crystal & symmetry & case & functional & cell volume per atom [Å3/atom] \\
\hline
TiVN2 & P-6m2 & at 4 GPa & PET-OMat-S (machine-learned potential) & 9 \\